First-principles data

[optB88-vdW//r2SCAN+rVV10] OH-terminated amorphous SiO2 (4.1 OH nm⁻²), GaCl3 adsorbed, 1.45 nm² cell (remark: not checked against measurements; one patch of a glass that a learned potential made; the slab has a lower form): ΔE_ads for the molecularly adsorbed state (negative = stable) = -1.25 eV
[rev-vdW-DF2//r2SCAN+rVV10] amorphous Si3N4 film surface with NH2 and NH site densities of 4.3 and 4.3 nm⁻², respectively, H2O adsorbed on a full inhibitor layer of acetylacetone (enol) (bound by Hacac + NH2* → C5H7O2* + NH3; 3.4 per nm²), 1.16 nm² cell (remark: r2SCAN+rVV10 missed its lab check on layers' densities and losses; one patch of a glass that a learned potential made; the slab has a lower form): ΔE_ads for the molecularly adsorbed state (negative = stable) = -0.35 eV
[rev-vdW-DF2//r2SCAN+rVV10] clean Ru(0001) surface, tetrakis(ethylmethylamido)hafnium adsorbed on a full inhibitor layer of butylphosphonic acid (bound by BuPO3H2 → PC4H10O3* + ½ H2; 5.7 per nm²), 1.57 nm² cell (remark: not checked against measurements; the reference layer relaxed to a lower form): ΔE_ads for the molecularly adsorbed state (negative = stable) = -0.59 eV
[optB88-vdW//r2SCAN+rVV10] clean W(110) surface, H2O adsorbed on a full inhibitor layer of hexamethyldisilazane (bound by SiMe3(NHSiMe3) → Si2C6H18N* + ½ H2; 2.0 per nm²), 1.48 nm² cell (remark: r2SCAN+rVV10 missed its lab check on layers' densities and losses; includes a rearrangement of the surface; some of the layer's molecules broke further as it was packed): ΔE_ads for the molecularly adsorbed state (negative = stable) = -0.64 eV